Calculated properties

According to DFT-HSE06, GaAl₄PAs₄ in R3m, rhombohedral has a calculated band gap E_g of 1.96 eV.